rev-vdW-DF2 gives CH4(ads) on NiSi2(111) with Si termination (remark: this method missed its lab check on binding energies) an adsorption free energy in the harmonic approximation at 200 °C and 10 Pa of 0.66 eV, an adsorption free energy in the harmonic approximation at 300 °C and 10 Pa of 0.80 eV and an adsorption free energy in the harmonic approximation at 400 °C and 10 Pa of 0.95 eV.
r2SCAN+rVV10//rev-vdW-DF2 predicts that PhEt adsorbed on Mo(110) (PhEt: ethylbenzene) (remark: the same calculation in rev-vdW-DF2 missed its lab check on binding energies) has an adsorption free energy in the harmonic approximation at 200 °C and 10 Pa of -1.64 eV, an adsorption free energy in the harmonic approximation at 300 °C and 10 Pa of -1.35 eV and an adsorption free energy in the harmonic approximation at 400 °C and 10 Pa of -1.07 eV.
r2SCAN+rVV10//rev-vdW-DF2 gives CH3CN* on Ni/Si-terminated NiSi(111) (remark: the same calculation in rev-vdW-DF2 missed its lab check on binding energies) an adsorption free energy in the harmonic approximation at 200 °C and 10 Pa of -0.78 eV, an adsorption free energy in the harmonic approximation at 300 °C and 10 Pa of -0.51 eV and an adsorption free energy in the harmonic approximation at 400 °C and 10 Pa of -0.23 eV.
r2SCAN+rVV10//rev-vdW-DF2 gives CH3CH(CH3)OH* on γ-TiAl(110) with Al termination (remark: the same calculation in rev-vdW-DF2 missed its lab check on binding energies; the slab's lower magnetic state isn't used) an adsorption free energy in the harmonic approximation at 200 °C and 10 Pa of 0.31 eV, an adsorption free energy in the harmonic approximation at 300 °C and 10 Pa of 0.55 eV and an adsorption free energy in the harmonic approximation at 400 °C and 10 Pa of 0.80 eV.
optB88-vdW//rev-vdW-DF2 gives CHCOH adsorbed on Rh(211) (remark: the same calculation in rev-vdW-DF2 missed its lab check on binding energies) an adsorption free energy in the harmonic approximation at 200 °C and 10 Pa of -2.26 eV, an adsorption free energy in the harmonic approximation at 300 °C and 10 Pa of -1.98 eV and an adsorption free energy in the harmonic approximation at 400 °C and 10 Pa of -1.69 eV.
optB88-vdW//rev-vdW-DF2 gives C2H4 on Si-terminated hexagonal MoSi2(10-11) (remark: the same calculation in rev-vdW-DF2 missed its lab check on binding energies) an adsorption free energy in the harmonic approximation at 200 °C and 10 Pa of -0.12 eV, an adsorption free energy in the harmonic approximation at 300 °C and 10 Pa of 0.14 eV and an adsorption free energy in the harmonic approximation at 400 °C and 10 Pa of 0.39 eV.
r2SCAN+rVV10//rev-vdW-DF2 gives CH3CHCHC(CH3)O(ads) on CoSi2(111) with Si termination (remark: the same calculation in rev-vdW-DF2 missed its lab check on binding energies) an adsorption free energy in the harmonic approximation at 200 °C and 10 Pa of -0.56 eV, an adsorption free energy in the harmonic approximation at 300 °C and 10 Pa of -0.25 eV and an adsorption free energy in the harmonic approximation at 400 °C and 10 Pa of 0.06 eV.
r2SCAN+rVV10//rev-vdW-DF2 gives CH3NHCHCH2 on Ru(0001) (remark: the same calculation in rev-vdW-DF2 missed its lab check on binding energies) an adsorption free energy in the harmonic approximation at 200 °C and 10 Pa of -1.03 eV, an adsorption free energy in the harmonic approximation at 300 °C and 10 Pa of -0.74 eV and an adsorption free energy in the harmonic approximation at 400 °C and 10 Pa of -0.45 eV.
RPBE//rev-vdW-DF2 gives Ir(MeCp)(cod) adsorbed on Ir(211) (cod: 1,5-cyclooctadiene) (remark: the same calculation in rev-vdW-DF2 missed its lab check on binding energies) an adsorption free energy in the harmonic approximation at 200 °C and 10 Pa of 0.36 eV, an adsorption free energy in the harmonic approximation at 300 °C and 10 Pa of 0.69 eV and an adsorption free energy in the harmonic approximation at 400 °C and 10 Pa of 1.01 eV.
rev-vdW-DF2 predicts that Ti(CH3)Cl3 adsorbate on the silicon-terminated (111) face of TiSi2 in the C54 structure (remark: this method missed its lab check on binding energies; some starts fell apart, so it may be short-lived) has an adsorption free energy in the harmonic approximation at 200 °C and 10 Pa of 0.31 eV, an adsorption free energy in the harmonic approximation at 300 °C and 10 Pa of 0.58 eV and an adsorption free energy in the harmonic approximation at 400 °C and 10 Pa of 0.86 eV.
r2SCAN+rVV10//rev-vdW-DF2 gives CH3NHCHCH2 adsorbed on Ni(111) (remark: the same calculation in rev-vdW-DF2 missed its lab check on binding energies) an adsorption free energy in the harmonic approximation at 200 °C and 10 Pa of -0.34 eV, an adsorption free energy in the harmonic approximation at 300 °C and 10 Pa of -0.06 eV and an adsorption free energy in the harmonic approximation at 400 °C and 10 Pa of 0.22 eV.
r2SCAN+rVV10//rev-vdW-DF2 gives C2H2 adsorbed on Ni-terminated δ-Ni2Si(100) (axes b < a < c) (remark: the same calculation in rev-vdW-DF2 missed its lab check on binding energies) an adsorption free energy in the harmonic approximation at 200 °C and 10 Pa of -1.09 eV, an adsorption free energy in the harmonic approximation at 300 °C and 10 Pa of -0.83 eV and an adsorption free energy in the harmonic approximation at 400 °C and 10 Pa of -0.57 eV.
r2SCAN+rVV10//rev-vdW-DF2 gives H2* on Hf/N-terminated HfN(100) (remark: the same calculation in rev-vdW-DF2 missed its lab check on binding energies; the program warned about an electronic state) an adsorption free energy in the harmonic approximation at 200 °C and 10 Pa of 0.65 eV, an adsorption free energy in the harmonic approximation at 300 °C and 10 Pa of 0.82 eV and an adsorption free energy in the harmonic approximation at 400 °C and 10 Pa of 0.99 eV.
optB88-vdW//rev-vdW-DF2 gives C2H2* on Si-terminated t-WSi2(112) (remark: the same calculation in rev-vdW-DF2 missed its lab check on binding energies) an adsorption free energy in the harmonic approximation at 200 °C and 10 Pa of -0.87 eV, an adsorption free energy in the harmonic approximation at 300 °C and 10 Pa of -0.61 eV and an adsorption free energy in the harmonic approximation at 400 °C and 10 Pa of -0.34 eV.
rev-vdW-DF2 gives Al(C2H5)2(EtCp) adsorbed on Al/Co-terminated CoAl(110) (remark: this method missed its lab check on binding energies) an adsorption free energy in the harmonic approximation at 200 °C and 10 Pa of -1.43 eV, an adsorption free energy in the harmonic approximation at 300 °C and 10 Pa of -1.08 eV and an adsorption free energy in the harmonic approximation at 400 °C and 10 Pa of -0.74 eV.
rev-vdW-DF2 predicts that CH3NC(CH3)NCO on Cu(111) (remark: this method missed its lab check on binding energies) has an adsorption free energy in the harmonic approximation at 200 °C and 10 Pa of 0.18 eV, an adsorption free energy in the harmonic approximation at 300 °C and 10 Pa of 0.47 eV and an adsorption free energy in the harmonic approximation at 400 °C and 10 Pa of 0.75 eV.